Computed values

AlF4NO in Pmmn was studied in BSE on r2SCAN, where its linear dichroism of the O K edge equals 14.39 Mb and its depth of the O K edge's first peak under the conduction band by the Bethe-Salpeter equation equals 6.3 eV.
hexagonal Li2O2 in P63/mmc was studied in BSE on r2SCAN, where its linear dichroism of the O K edge equals 17.00 Mb and its depth of the O K edge's first peak under the conduction band by the Bethe-Salpeter equation equals 5.1 eV.
Within BSE on r2SCAN, F10Hf2O2Rb4 in C2/m is found to have a linear dichroism of the O K edge of 17.95 Mb and a depth of the O K edge's first peak under the conduction band by the Bethe-Salpeter equation of 6.5 eV.
Within BSE on r2SCAN, FO in C2 is found to have a linear dichroism of the O K edge of 10.93 Mb and a depth of the O K edge's first peak under the conduction band by the Bethe-Salpeter equation of 7.2 eV.
LiBe5NOF12 in P1 was studied in BSE on r2SCAN, where its linear dichroism of the O K edge equals 15.27 Mb and its depth of the O K edge's first peak under the conduction band by the Bethe-Salpeter equation equals 8.1 eV.
Ca4F6O2 in Cmmm was studied in BSE on r2SCAN, where its linear dichroism of the O K edge equals 16.18 Mb and its depth of the O K edge's first peak under the conduction band by the Bethe-Salpeter equation equals 5.9 eV.
Within BSE on r2SCAN, F8OS in P1 is found to have a linear dichroism of the O K edge of 24.20 Mb and a depth of the O K edge's first peak under the conduction band by the Bethe-Salpeter equation of 9.2 eV.